The band of the bend of SiH bonded to three Si (4 modes per cell) at the reacting site before the step Cl* + H* → HCl(g) (at two bonded surface atoms (Ge-Cl and Ge-H)) on H/Si(110) (H-capped everywhere but the reacting site) (1.3 nm² cell) was studied in GGA-PBEsol (remark: not checked against measurements), where its IR intensity per cell with the field normal to the surface equals 1.5 km/mol.
The band of the antisymmetric Si-O stretch of O bonded to two Si (one mode per cell) at the reacting site after the step O-H* + Si2Cl6 → O-Si(SiCl3)Cl2* + HCl (SiCl3 = trichlorosilyl) on amorphous SiO2 surface model (OH coverage = 4.1 nm⁻²) (1.5 nm² cell) was studied in GGA-PBEsol (remark: not checked against measurements; one small patch, and a learned potential made the glass; the product may have lower forms; rough, from few k-points), where its sum of the two in-plane components of the infrared intensity per cell equals 220 km/mol.